r2SCAN+rVV10 gives KHg2GaBr4 (Fddd) a quadrupole coupling size (Ga) of 3.52 MHz, a highest NQR line (Ga) of 1.95 MHz, a field gradient Vzz (Br) of 36.1 ×10²¹ V/m², a field gradient's asymmetry (Br) of 0.14, a quadrupole coupling size (Br) of 270 MHz and a highest NQR line (Br) of 135 MHz.

r2SCAN gives ZrPd<sub>2</sub>Te<sub>4</sub> (Cmcm) a permittivity at 633 nm (ε1) of -4.0 and a permittivity at 633 nm (ε2) of 21.

r2SCAN gives La4Cu4O4SeS3 (P4mm) a mean Bader basin volume (La) of 19.1 Å³, a mean Bader basin volume (Cu) of 13.0 Å³, a mean Bader basin volume (O) of 12.9 Å³, a mean Bader basin volume (Se) of 26.4 Å³ and a mean Bader basin volume (S) of 23.0 Å³.

r2SCAN predicts that Cr<sub>4</sub>GaNiS<sub>8</sub> (F-43m) has a log moment slope with log volume of 0.59 and a hydrostatic bulk modulus of 92.8 GPa.